DFT results

When the splitting of adsorbed Al(CH3)2Cp into adsorbed Al(CH3)2 and adsorbed cyclopentadienyl on Al/Ir-terminated IrAl(110) is calculated with harmonic transition-state theory on r²SCAN+rVV10//rev-vdW-DF2 (remark: the same calculation in rev-vdW-DF2 missed its lab check on barriers; an adsorbate's ring lies on the surface, and has nearly left its metal), the decadic logarithm of the forward rate coefficient in s⁻¹ at 200 °C is 6.2, the decadic logarithm of the forward rate coefficient in s⁻¹ at 300 °C is 7.5 and the decadic logarithm of the forward rate coefficient in s⁻¹ at 400 °C is 8.4.